Formula & Symmetry & System & Functional & Remark & Result \\
\hline
GeSeS & Pmm2, No. 25 & positive charge carriers (holes) & r²SCAN + spin-orbit coupling & The undoped crystal's own electrons and holes change the coefficient by 10 μV/K or more up to 10¹⁸ per cm³ at 300 K, up to 10¹⁹ at 600 K and up to 10²⁰ at 900 K, and the second set's often at heavier doping and lower temperature too. Those values, of which some even have their sign reversed, hang on the gap, and on giving electrons and holes the same relaxation time. r2SCAN usually makes a gap too narrow. HSE06 gives these bands a gap of 0.92 eV & Seebeck coefficient α for a doping density of 1e+18/cm³ at 900 K -83 μV/K; Seebeck coefficient α for a doping density of 1e+19/cm³ at 900 K -1 μV/K; Seebeck coefficient α for a doping density of 1e+20/cm³ at 900 K 257 μV/K; Seebeck coefficient α for a doping density of 1e+21/cm³ at 900 K 110 μV/K \\
TlBa2(OH)7 & C2/c & electrons & HSE06 + spin-orbit coupling & - & Seebeck coefficient α for a doping density of 1e+18/cm³ at 900 K -553 μV/K; Seebeck coefficient α for a doping density of 1e+19/cm³ at 900 K -356 μV/K; Seebeck coefficient α for a doping density of 1e+20/cm³ at 900 K -172 μV/K \\
Li$_{2}$SnS$_{3}$ & C2/c, No. 15 & positive charge carriers (holes) & HSE06 + spin-orbit coupling & - & Seebeck coefficient α for a doping density of 1e+18/cm³ at 900 K 806 μV/K; Seebeck coefficient α for a doping density of 1e+19/cm³ at 900 K 607 μV/K; Seebeck coefficient α for a doping density of 1e+20/cm³ at 900 K 410 μV/K; Seebeck coefficient α for a doping density of 1e+21/cm³ at 900 K 217 μV/K \\
sodium orthothioborate & C2/c, No. 15 & positive charge carriers (holes) & r²SCAN + spin-orbit coupling & - & Seebeck coefficient α for a doping density of 1e+18/cm³ at 900 K 813 μV/K; Seebeck coefficient α for a doping density of 1e+19/cm³ at 900 K 615 μV/K; Seebeck coefficient α for a doping density of 1e+20/cm³ at 900 K 416 μV/K; Seebeck coefficient α for a doping density of 1e+21/cm³ at 900 K 216 μV/K \\
monoclinic ZrO2 & P21/c & holes & HSE06 + spin-orbit coupling & - & Seebeck coefficient α for a doping density of 1e+18/cm³ at 900 K 785 μV/K; Seebeck coefficient α for a doping density of 1e+19/cm³ at 900 K 587 μV/K; Seebeck coefficient α for a doping density of 1e+20/cm³ at 900 K 389 μV/K; Seebeck coefficient α for a doping density of 1e+21/cm³ at 900 K 192 μV/K \\
Na3AlF6 & Immm & electrons & HSE06 + spin-orbit coupling & - & Seebeck coefficient α for a doping density of 1e+18/cm³ at 900 K -568 μV/K; Seebeck coefficient α for a doping density of 1e+19/cm³ at 900 K -371 μV/K; Seebeck coefficient α for a doping density of 1e+20/cm³ at 900 K -184 μV/K \\
minium (lead tetroxide) & - & positive charge carriers (holes) & HSE06 + spin-orbit coupling & - & Seebeck coefficient α for a doping density of 1e+18/cm³ at 900 K 756 μV/K; Seebeck coefficient α for a doping density of 1e+19/cm³ at 900 K 558 μV/K; Seebeck coefficient α for a doping density of 1e+20/cm³ at 900 K 359 μV/K; Seebeck coefficient α for a doping density of 1e+21/cm³ at 900 K 160 μV/K \\
BaZnTe2O7 & Ama2 & holes & HSE06 + spin-orbit coupling & - & Seebeck coefficient α for a doping density of 1e+18/cm³ at 900 K 751 μV/K; Seebeck coefficient α for a doping density of 1e+19/cm³ at 900 K 553 μV/K; Seebeck coefficient α for a doping density of 1e+20/cm³ at 900 K 355 μV/K; Seebeck coefficient α for a doping density of 1e+21/cm³ at 900 K 161 μV/K \\
LiScO2 & I41/amd & electrons & r²SCAN + spin-orbit coupling & - & Seebeck coefficient α for a doping density of 1e+18/cm³ at 900 K -651 μV/K; Seebeck coefficient α for a doping density of 1e+19/cm³ at 900 K -453 μV/K; Seebeck coefficient α for a doping density of 1e+20/cm³ at 900 K -266 μV/K; Seebeck coefficient α for a doping density of 1e+21/cm³ at 900 K -141 μV/K \\
silver metaborate & Cc, No. 9 & n-type conduction & r²SCAN + spin-orbit coupling & - & Seebeck coefficient α for a doping density of 1e+18/cm³ at 900 K -621 μV/K; Seebeck coefficient α for a doping density of 1e+19/cm³ at 900 K -423 μV/K; Seebeck coefficient α for a doping density of 1e+20/cm³ at 900 K -231 μV/K; Seebeck coefficient α for a doping density of 1e+21/cm³ at 900 K -78 μV/K \\
Ag$_{2}$Si$_{2}$O$_{5}$ & Pbcn, No. 60 & n-type conduction & HSE06 + spin-orbit coupling & - & Seebeck coefficient α for a doping density of 1e+18/cm³ at 900 K -576 μV/K; Seebeck coefficient α for a doping density of 1e+19/cm³ at 900 K -379 μV/K; Seebeck coefficient α for a doping density of 1e+20/cm³ at 900 K -191 μV/K; Seebeck coefficient α for a doping density of 1e+21/cm³ at 900 K -61 μV/K \\
Lu$_{6}$WO$_{12}$ & R$\bar{3}$, No. 148 & n-type conduction & HSE06 + spin-orbit coupling & The electrons are so heavy that they may hop rather than move in bands, which the calculation assumes & Seebeck coefficient α for a doping density of 1e+18/cm³ at 900 K -788 μV/K; Seebeck coefficient α for a doping density of 1e+19/cm³ at 900 K -589 μV/K; Seebeck coefficient α for a doping density of 1e+20/cm³ at 900 K -391 μV/K; Seebeck coefficient α for a doping density of 1e+21/cm³ at 900 K -188 μV/K \\